Computed values

Formula, Symmetry, Case, Method, Remark, Result
Al₃N₄P, "P3m1, #156", constrained to the Al₃BN₄ lattice, PBE, -, electronic density of states near the Fermi level (within about 0.4 eV) 0.169 states/eV per atom
S₆Se₂SnW₃, "Pm, #6", (001)-plane biaxial strain: +3%, GFN1-xTB (tight binding), -, electronic density of states near the Fermi level (within about 0.4 eV) 0.177 states/eV per atom
O₈TiVW₂, "Immm, #71", (001)-plane biaxial strain: +2.4%, PBE, not the ground state; doubtful, electronic density of states near the Fermi level (within about 0.4 eV) 0.393 states/eV per atom; maximum local spin moment 1.423 μ_B; E(ε) − E(0) 21.38 meV per atom
Hf4ZrNbN6, P3m1, -, SCAN, -, electronic density of states near the Fermi level (within about 0.4 eV) 0.307 states/eV per atom